Calculated properties

Formula; Case; Theory; Remark; Transition level above valence band of 3C-SiC (0/-1) [eV]
near-interface Si dangling bond (two C and one O back-bonds) at SiO2/3C-SiC(001); 0.8 Å into the 3C-SiC from interface 2; HSE06; "one site in one model; one charge is only metastable; this method failed its lab check"; 2.94